Computed values

Mo (No. 229), ordered alloy formed by replacing 1 out of every 16 Mo atoms with Li, uncharged Mo15Li ordered cell, symmetry Pm-3m by DFT (r2SCAN) (remark: good to about 1 Å³) -> volume change per Li atom relative to the pure host -3.0 Å³